{"formula": "CuGaPt", "sg": "No. 216", "case": "same cell size and shape as PtCuNi", "xc": "PBE", "calculated band gap [eV]": 0.00}
{"formula": "Cr2HfMo4Nb", "sg": "No. 123", "case": "ε_[001] = -1%, uniaxial", "xc": "r2SCAN", "mean transverse strain [%]": 0.262}
{"formula": "CoWP", "sg": "Pnma", "case": "+0.5% uniaxial strain along [010]", "xc": "CHGNet 0.3.0 (machine-learned potential)", "remark": "doubtful: it relaxed to a cell whose proportions differ from the given one's by over 8%", "energy relative to the unstrained cell [meV/atom]": 0.038, "uniaxial stress, positive in tension [GPa]": 0.254}
{"formula": "Si4TaTi3", "sg": "No. 47", "case": "ε_[100] = +3%, uniaxial", "xc": "PBE", "density of states within about 0.2 eV of the Fermi level [states/eV per atom]": 0.607}
{"formula": "In4S2SeTe", "sg": "No. 156", "xc": "r2SCAN+rVV10", "mean electron mass [m_e]": 0.11}
{"formula": "CGe3", "sg": "No. 156", "xc": "PBE", "volume [Å³/atom]": 19.4}
{"formula": "CdH2O4Sn", "sg": "No. 6", "case": "same cell size and shape as H2CdGeO4", "xc": "PBEsol", "mean distance to the nearest neighbour [Å]": 1.411, "mean distance from the Sn site to its 6 nearest neighbours [Å]": 2.033}
{"formula": "Al4N3Cl3", "case": "sheet, on the lattice of Ga4N3Cl3", "xc": "HSE06@PBE", "remark": "doubtful", "electron affinity [eV]": 3.09}